## Ga2SbP (#122), gap: HSE06, wavelength: 589, thickness: 500
r2SCAN+rVV10 with independent particles and HSE06's gap results
spread of the absorption onset energy E_onset between polarisations: 0.10 eV
linear absorption coefficient at a wavelength of 589 nm: 2.64 per μm
photovoltaic efficiency limit for an absorber thickness of 500 nm: 22.6 %
ε∞ (IPA): 11.29